First-principles data

Formula & Space group & Case & Functional & Remark & Result \\
\hline
tetragonal Zn₂SrGeSi & I4mm, #107 & (100)-oriented surface, 6.5 Å film & DFT-r2SCAN & - & work function φ 3.83 eV \\
Ca4FeO5 & I4/m & (100) surface, 7.3 Å film & DFT-r2SCAN & doubtful: the reference from which the result counts may be unsound & surface energy γ 0.94 J m-2 \\